Calculated properties

Formula; Case; Theory; Remark; Result
(2×1) reconstruction of clean Si(001); band of the wag of SiH2 bonded to Ge and Si (one mode per cell) at the reacting site after the step Si2H6(g) → Si2H5* + H* (at neighbouring atoms of two dimers in one row (bare Si and bare Ge)), computational cell 2.4 nm² in area; r2SCAN+rVV10; "not checked against measurements; the product may have lower forms"; surface-normal component of the infrared intensity per cell 25 km/mol
bare (0001)-oriented β-Si3N4 surface; "band of the N-C stretch of CH2 bonded to C and N (mixed with the C-C stretch of CH3 bonded to C; the 3rd highest in wavenumber of 4 such; 2 modes per cell) at the reacting site after the step Hf(NEtMe)4 → Hf(NEtMe)3* + NEtMe*, computational cell 1.5 nm² in area"; DFT-PBEsol; "not checked against measurements; the product may have lower forms; rough, from few k-points"; total in-plane IR intensity per cell (both components added) 53 km/mol
Mo(110) bearing 0.5 ML O at threefold hollow sites in a (2×1) arrangement; band of the symmetric C-H stretch of CH3 bonded to Si (3 modes per cell) at the reacting site after the step SiMe3(NMe2) → SiMe3* + NMe2*, computational cell 1.1 nm² in area; DFT-PBEsol; "not checked against measurements; the product may have lower forms"; surface-normal component of the infrared intensity per cell 3.5 km/mol
monoclinic HfO2(001) surface after amination, with 3.8 bridging NH2 per nm² and 3.8 bridging OH per nm²; band of the O-H stretch of hydrogen-bonded OH bonded to two Hf (one mode per cell) at the reacting site before the step N-H* + SiMe3(NMe2) → N-SiMe3* + HNMe2, computational cell 1.1 nm² in area; rev-vdW-DF2; not checked against measurements; surface-normal component of the infrared intensity per cell 1.2 km/mol
α-cristobalite SiO2(101) with 4.9 single silanols per nm²; "band of the bend of OH bonded to Si (mixed with the Si-O stretch of OH bonded to Si; one mode per cell) at the reacting site after the step O-MoCl4* + H2S → O-MoCl3(SH)* + HCl (earlier: MoCl5 binds at O-H and loses Cl as HCl), 1.6 nm² cell"; rev-vdW-DF2; "not checked against measurements; the product may have lower forms"; surface-normal component of the infrared intensity per cell 7.2 km/mol
bare (-111) surface of monoclinic ZrO2; "band of the rock of CH3 bonded to N (mixed with the antisymmetric N-C stretch of CH3 bonded to N; the 3rd highest in wavenumber of 3 such; one mode per cell) at the reacting site after the step SiMe3(NMe2) → SiMe3* + NMe2*, computational cell 1.3 nm² in area"; r2SCAN+rVV10; "not checked against measurements; the product may have lower forms"; surface-normal component of the infrared intensity per cell 1.3 km/mol
bare rhodium (111) substrate; "band of the rock of CH3 bonded to N (the 3rd highest in wavenumber of 3 such; one mode per cell) at the reacting site before the step NMe2* + H* → HNMe2 (earlier: HNMe2 dissociates at a bond to H), computational cell 1.0 nm² in area"; r2SCAN+rVV10; not checked against measurements; surface-normal component of the infrared intensity per cell 0.0 km/mol
amorphous InGaZnO4 surface carrying 6.9 × 10¹⁴ OH/cm²; "band of the bend of OH bonded to Ga and Hf (the lower in wavenumber of 2 such; one mode per cell) at the reacting site after the step O-HfCl3* + H2O → O-HfCl2(OH)* + HCl (earlier: HfCl4 binds at O-H and loses Cl as HCl), computational cell 1.2 nm² in area"; rev-vdW-DF2; "not checked against measurements; one small patch, and a learned potential made the glass; other bonds also changed, which the equation doesn't show; the product may have lower forms"; surface-normal component of the infrared intensity per cell 0.5 km/mol
hydroxylated α-Al2O3(0001) surface with 15.3 bridging OH groups per nm²; band of the Al-O stretch of OH bonded to two Al (2 modes per cell) at the reacting site after the step O-H* + Si(nPr)Cl3 → O-Si(nPr)Cl2* + HCl, computational cell 1.4 nm² in area; rev-vdW-DF2; "not checked against measurements; the product may have lower forms; less sure, as it couples to atoms that were held"; surface-normal component of the infrared intensity per cell 13 km/mol
clean (001) surface of Si0.5Ge0.5, 2×1-reconstructed; "band of the rock of SiH2 bonded to C and Si (mixed with the motion of the slab's own bonds; Si-Si stretch of SiH2 bonded to C and Si; one mode per cell) at the reacting site after the step SiH3CH3(g) → SiH2CH3* + H* (at the two atoms of one dimer (bare Si and bare Si)), computational cell 2.5 nm² in area"; DFT-PBEsol; "not checked against measurements; the product may have lower forms; rough, from few k-points"; total in-plane IR intensity per cell (both components added) 7.4 km/mol